Cs2AgPbBr3Cl3 (Fmm2) by vdW-DF3-opt1 -> calculated band gap 0.00 eV
Heusler VNi2Ga (110), 6.1 Å thick film by DFT-LDA -> calculated band gap 0.00 eV
HfWO4 (110) (I4_1md), 7.2 Å thick film by HSE06 hybrid DFT -> calculated band gap 0.63 eV
Fe6Ga2Al (100) (C2/m), 7.9 Å thick film by HSE06 hybrid DFT -> calculated band gap 0.00 eV
La5NS4 (110) (I4/mmm), 8.6 Å thick film by MS1 -> calculated band gap 0.00 eV
LaIrRhSnP (100) (P4/nmm), 4.1 Å thick film by PBEsol+DMFT -> calculated band gap 0.00 eV
MnCu2Ga (110) (Fm-3m), 4.1 Å thick film by r2SCAN meta-GGA -> calculated band gap 0.00 eV
AuIn (10-10) (P6_3/mmc), 7.4 Å thick film by DFT-LDA -> calculated band gap 0.00 eV; vs experimental value: bulk AuIn (phase not stated): band gap = 0 eV (a metal, no gap)
BaSrUNiO6 (F-43m) by r2SCAN meta-GGA -> calculated band gap 1.26 eV
Mn2CoNi3Au2N (Fmm2) by HSE06 hybrid DFT -> calculated band gap 0.00 eV
PtPd3Te8 (10-10) (P-3m1), 3.5 Å thick film by HSE06 hybrid DFT -> calculated band gap 0.53 eV
VTe4 (100) (P4/mcc), 19.1 Å thick film by r2SCAN meta-GGA -> calculated band gap 0.00 eV